Calculated properties

hexagonal YMgGa (11-21) surface in P-62m
functional: the study of adsorption in HSE06+D4 (starting from r²SCAN's structures)
adsorption energy of chlorine from HSE06 with the D4 dispersion correction: -3.08 eV

orthorhombic NdMg5Ni (001) surface in Cmcm
functional: the study of adsorption in HSE06+D4 (starting from r²SCAN's structures)
adsorption energy of chlorine from HSE06 with the D4 dispersion correction: -2.46 eV
HSE06-D4 adsorption energy of OH: -1.90 eV
HSE06+D4 adsorption energy difference ΔE_Cl* − ΔE_OH*: -0.566 eV